Simulation summary

compound, case, theory, remark, ground-state Bader charge of Ru [e], q_Bader(Ru) with the core hole (hole charge included) [e]
adsorbate-free Ru(0001), "surface Ru atom (bonded to 9 Ru, and to Al of the adsorbate; level with the adsorbate-free surface's top heavy atom; one of 2 alike) beside reacted AlMe2(OiPr) (split into C4H10AlO (on Ru) and CH3 (on Ru)), at a coverage of 0.99/nm²", r²SCAN on r²SCAN+rVV10 geometries, other products may be lower, -0.45, -0.66
"bare, unpassivated (110) RuAl", "surface Ru atom (bonded to 6 Al and 4 Ru, and to Sn of the adsorbate; level with the adsorbate-free surface's top heavy atom) beside reacted SnCl4 (split into Cl2Sn (on Ru) and 2 × Cl (on Al and Ru)), at a coverage of 1.00/nm²", r²SCAN on r²SCAN+rVV10 geometries, other products may be lower, -2.07, -1.89